Calculated properties

HSE06 + spin-orbit coupling predicts that conduction electrons in CuMg$_{14}$AlO$_{16}$ [P4/mmm] has a maximum PF/τ at 300 K of 2.5 ×10¹⁰ W/(m K² s), a maximum PF/τ at 600 K of 6.9 ×10¹⁰ W/(m K² s) and a maximum PF/τ at 900 K of 12 ×10¹⁰ W/(m K² s).
HSE06 + spin-orbit coupling gives conduction electrons in MgTiRhAl [F$\bar{4}$3m] a maximum PF/τ at 300 K of 14 ×10¹⁰ W/(m K² s), a maximum PF/τ at 600 K of 39 ×10¹⁰ W/(m K² s) and a maximum PF/τ at 900 K of 64 ×10¹⁰ W/(m K² s).